Computed values

Calculations on Ru on the Al sublattice at the Σ9 (221)[1-10] symmetric tilt GB of CsCl-ordered NiAl (one solute atom per 0.74 nm²) with RPBE (remark: not checked against measurements) yield an energy change on moving the solute from a substitutional site in bulk NiAl to the most stable segregation site of -0.82 eV.